Within ωB97X-D3(BJ), the vapor-phase conversion of Pt(CH₃)Cl(CO)₂ and Al(CH₃)₃ into Pt(CH₃)₂(CO)₂ and Al(CH₃)₂Cl by exchange of ligands is found to have an internuclear separation of the reacting Pt–Cl bond in the first reactant of 2.30 angstrom, a MBO(Pt–Cl) for the reacting bond in the first reactant of 0.77, a Hirshfeld stockholder charge of the first reactant's platinum atom of 0.30 e, a second reactant's reacting Al–C bond length of 1.96 angstrom, an Al–C Mayer bond order in the second reactant (reacting bond) of 1.05 and a q(Al) (Hirshfeld, second reactant) of 0.59 e.